At the r²SCAN level, the (212) surface of Zr12Tl3Sn (#47) shows a surface energy γ of 1.59 J/m².
According to r²SCAN, the (103) surface of Cu6ZnFe2Ge3S12 (I-4) has a surface energy γ of 0.57 J/m².
At the r²SCAN+rVV10 level, the (10-11) surface of InAsF6 (R-3) shows a surface energy γ of 0.07 J/m².
According to r²SCAN, the (103) surface of tetragonal La2CoO4 (#139) has a surface energy γ of 1.01 J/m².
According to r²SCAN+rVV10, the (110) surface of Ga4SbAs3 (#215) has a surface energy γ of 0.77 J/m².
At the r²SCAN level, the (11-20) surface of CrTi3Te6 (#148) shows a surface energy γ of 0.43 J/m².
According to r²SCAN, the (101) surface of Ag2CdSiO4 (#82) (same orientation, cut at a different position) (remark: may be polar) has a surface energy γ of 0.71 J/m².
According to r²SCAN, the (001) surface of Bi2Te4O11 (#15) has a surface energy γ of 0.25 J/m².
According to r²SCAN, the (11-2) surface of Cu3In2GaSe6 (#5) has a surface energy γ of 0.44 J/m².
At the r²SCAN level, the (021) surface of ZnCrO4 (#63) (nonmagnetic calculation) shows a surface energy γ of 0.56 J/m².
According to r²SCAN+rVV10, the (001) surface of TbS2 (#129) has a surface energy γ of 0.75 J/m².
According to r²SCAN, the (0001) surface of V2GaC (#194) has a surface energy γ of 2.47 J/m².